Computed values

DFT (r2SCAN) predicts that the (10-2) surface of CaP4 (space group P21/c) (ending in P over P and Ca) has a scalar surface stress ½ Tr f (positive if tensile) of -0.1 N/m.
DFT (r2SCAN) predicts that the (210) surface of TaNiP (space group Pnma) (ending in P over Ta) has a scalar surface stress ½ Tr f (positive if tensile) of 3.8 N/m.
DFT (r2SCAN) predicts that a (111) slab of antiperovskite Mn<sub>3</sub>CuN (space group Pm-3m, No. 221) (top layer a half layer of N, then Mn<sub>3</sub>Cu) has a scalar surface stress ½ Tr f (positive if tensile) of 0.3 N/m.
DFT (r2SCAN) gives a (10-10) slab of FeNb<sub>3</sub>S<sub>6</sub> (space group P6<sub>3</sub>22, No. 182) (top layer FeNb<sub>2</sub>S<sub>4</sub>, then Nb<sub>2</sub>S<sub>4</sub>) a scalar surface stress ½ Tr f (positive if tensile) of 0.1 N/m.
DFT (r2SCAN) gives the (10-10) surface of LaAuGe (space group P63mc) (ending in half a plane of La over AuGe) a scalar surface stress ½ Tr f (positive if tensile) of -0.6 N/m.
DFT (r2SCAN) predicts that a (100) slab of Ni<sub>2</sub>Pt<sub>3</sub>Zn (space group P4/mmm, No. 123) (top layer a half layer of Ni<sub>2</sub>Zn, then 3 Pt) has a scalar surface stress ½ Tr f (positive if tensile) of 1.6 N/m.
r2SCAN+rVV10 gives a (011) slab of Rb<sub>2</sub>ZnI<sub>4</sub> (space group P2<sub>1</sub>/m, No. 11) (top layer Rb, then I) a scalar surface stress ½ Tr f (positive if tensile) of 0.1 N/m.
DFT (r2SCAN) predicts that a (110) slab of TbCr<sub>4</sub>Al<sub>8</sub> (space group I4/mmm, No. 139) (top layer a half layer of Cr, then 2 Al) has a scalar surface stress ½ Tr f (positive if tensile) of 1.3 N/m.
DFT (r2SCAN) predicts that the (100) surface of YPdGe (space group Imm2) (ending in YPdGe over YPdGe) has a scalar surface stress ½ Tr f (positive if tensile) of 1.8 N/m.
r2SCAN+rVV10 gives a (201) slab of Ba<sub>2</sub>TiAs<sub>3</sub> (space group Cmcm, No. 63) (top layer Ba, then As) a scalar surface stress ½ Tr f (positive if tensile) of 0.7 N/m.
DFT (r2SCAN) predicts that a (110) slab of Co<sub>4</sub>Ga<sub>3</sub>Ge (space group P4/mmm, No. 123) (top layer Co<sub>4</sub>Ga<sub>3</sub>Ge, then Co<sub>4</sub>Ga<sub>3</sub>Ge) has a scalar surface stress ½ Tr f (positive if tensile) of 3.8 N/m.
DFT (r2SCAN) gives a (001) slab of V<sub>5</sub>CrSi<sub>2</sub> (space group P-4m2, No. 115) (top layer a half layer of V, then V<sub>2</sub>Si) a scalar surface stress ½ Tr f (positive if tensile) of 2.1 N/m.